First-principles data

Task: estimate the PBEsol+SOC result for C11b Hf$_2$Cu.
Answer: room-temperature resistivity 29 μΩ-cm